Computed values

With r2SCAN+U, we obtain for a (0001) slab of La₂MgVO₆ (lanthanum magnesium vanadium oxide) (space group R3̄) (terminated by a half-occupied layer of Mg over LaO₃) a surface energy of 1.43 J m-2. Calculations on a (012) slab of BaYCo₂O₅ (barium yttrium cobalt oxide) (space group Pmma) (terminated by a half-occupied layer of O over 2 O, 2 O, Co, Ba₂Y₂Co₂, Co, 2 O, 2 O, 2 O and 2 O) with DFT (r2SCAN) yield a μ_loc (topmost Co atoms) of 2.21 Bohr magnetons. Calculations on Co at the La position (Co(La)) in tetragonal lanthanum oxide fluoride with r2SCAN with HSE06 band edges yield a trap level E_t − E_v (+/0) of 1.50 eV, a trap depth E_c − E_t (+/0) of 4.87 eV, a trap level E_t − E_v (0/−) of 2.99 eV, a trap depth E_c − E_t (0/−) of 3.38 eV, a trap level E_t − E_v (−/2−) of 4.28 eV and a trap depth E_c − E_t (−/2−) of 2.08 eV. Calculations on tetragonal BaNi₂P₄ (101) (terminated by a half-occupied layer of Ba over NiP) with DFT (r2SCAN) yield a scalar surface stress ½ Tr f (positive if tensile) of 0.3 N/m.